## titanium sulfide TiS₂ (P6₃mc, no. 186), +2.4% biaxial strain in the (0001) plane
r2SCAN+D3(BJ) results
strain perpendicular to the (0001) plane: -1.171 %

## Mg₃STe₂ (P-3m1, no. 164), +2% biaxial strain in the (10-10) plane, other dimensions held
PET-OMAD-S+D3(BJ) (machine-learned potential) results
remark: without LO-TO splitting
top zone-centre optical mode: 290 cm⁻¹

## GaCl₂Br (C2/m, no. 12)
PET-OMAD-S+D3(BJ) (machine-learned potential) results
lowest optical phonon frequency at Γ (imaginary shown as negative): 30.09 cm⁻¹

## TiSiC₂ (R3m, no. 160)
DFT (LDA) results
remark: without LO-TO splitting
top zone-centre optical mode: 829 cm⁻¹

## intermetallic VMo₄ (R-3m, no. 166)
DFT (LDA) results
N(E) within ~0.2 eV of E_F: 0.549 states/eV per atom

## barium palladium germanide BaPdGe₃ (I4mm, no. 107)
MS0 results
atomic volume: 21 Å3/atom

## nickel silicide Ni₅Si (Cmmm, no. 65)
rev-vdW-DF2 results
atomic volume: 11 Å3/atom

## Y₂TeH₄ (R-3m, no. 166)
WC results
hole effective mass (harmonic mean over directions): 0.117 m_0

## intermetallic CaTiIrIn (F-43m, no. 216)
r2SCANh results
calculated lowest direct band-gap energy E_dir: 1.941 eV

## Cu₂Al₂S₃Te (C2, no. 5)
DSH results
calculated E_g: 2.9 eV

## intermetallic CoPt₃ (C2/m, no. 12), +2.4% biaxial strain in the (001) plane
DFT-HSE06 results
lowest optical phonon frequency at Γ (imaginary shown as negative): 78.15 cm⁻¹

## ZrMo2C (P63/mmc)
HSE12s+SOC results
N(E) within ~0.2 eV of E_F: 0.486 states/eV per atom

## hafnium zirconium gallium nitride Hf₅ZrGa₃N₃ (Cm, no. 8)
DFT-PBEsol results
polycrystalline longitudinal elastic wave velocity v_l: 5.266 km s⁻¹
polycrystalline transverse sound velocity: 3.119 km s⁻¹
Debye temperature from elastic constants: 414.5 K

## titanium molybdenum nitride TiMoN (P4/nmm, no. 129)
SG4 results
remark: without LO-TO splitting
top zone-centre optical mode: 636 cm⁻¹

## Ba₃OS₂ (P-3m1, no. 164)
DFT (LDA) results
remark: doubtful: it includes the strain energy of another functional's geometry
E_f: -2.3 eV/atom

## gallium aluminum nitride GaAl₂N₃ (I4/mmm, no. 139), at 20 GPa
DFT-r2SCAN results
relative volume change: -6.331 %

## Ga5N2P2As (R3m)
DFT-PBEsol results
remark: without LO-TO splitting
top zone-centre optical mode: 612 cm⁻¹

## zirconium gallium iron nitride Zr₆Ga₂FeN₃ (C2/m, no. 12)
MACE-MPA-0 (machine-learned potential) results
Voigt–Reuss–Hill shear modulus: 52.47 GPa
VRH Young's modulus: 135.0 GPa
Poisson's ratio (Voigt–Reuss–Hill average): 0.286
polycrystalline longitudinal elastic wave velocity v_l: 5.061 km s⁻¹
polycrystalline transverse sound velocity: 2.770 km s⁻¹
Debye temperature from elastic constants: 365.8 K

## V2TiO5 (Cmcm)
DFT-PBEsol results
total magnetic moment per atom: 0.5 μ_B/atom

## HfZrS₃Se (Pm, no. 6)
HSE06+D3 results
atomic volume: 24 Å3/atom

## lithium rhodium sulfide LiRhS₂ (P-3m1, no. 164)
DFT-r2SCAN results
E_f: -1.0 eV/atom

## potassium silver cadmium sulfide KAgCdS₂ (P2/c, no. 13)
DFT (LDA) results
E_f: -0.7 eV/atom

## AsRhF₆ (R-3, no. 148)
DFT-PBEsol results
E_f: -1.7 eV/atom

## InAl₃SbAs₃ (Pm, no. 6)
PET-MAD-S 1.6 (machine-learned potential) results
atomic volume: 26 Å3/atom